Computed values

HSE predicts that the lanthanum–fluorine complex (La$_{\mathrm{Hf}}$–F$_{\mathrm{O}}$) in monoclinic HfO$_2$ [P2$_1$/c] (charge -1, spin 1/2, on the O site with 3 Hf at a mean 2.08 Å, about C1 symmetry, nucleus: O with 4 Hf at 2.12 to 2.29 Å, 2.12 Å from the atom with the most spin) (remark: this charge is never the stable one) has a ¹⁷O A$_{iso}$ of -3.91 MHz, an electron–nuclear dipolar coupling constant T for ¹⁷O (A∥ = A$_{iso}$ + 2T) of -7.17 MHz, a ¹⁷O C$_Q$ of 0.36 MHz, an asymmetry parameter η of 0.75, a spin density integrated over the atom's Voronoi cell of 0.089 electrons and a p-orbital spin population in the atom's PAW sphere of 0.021 electrons.

HSE predicts that Ca on Al's site next to Si on Al's site in alpha-Al2O3 [R-3c] (charge -1, spin 1/2, about C1 symmetry, nucleus: O with 3 Al at 1.79 to 1.91 Å, 2.3 Å from the atom with the most spin) (remark: this charge is never the stable one) has a ¹⁷O A$_{iso}$ of -86.8 MHz, an electron–nuclear dipolar coupling constant T for ¹⁷O (A∥ = A$_{iso}$ + 2T) of -10.7 MHz, a ¹⁷O C$_Q$ of 2.29 MHz, an asymmetry parameter η of 0.54, a spin density integrated over the atom's Voronoi cell of 0.078 electrons and a s-orbital spin population in the atom's PAW sphere of 0.009 electrons.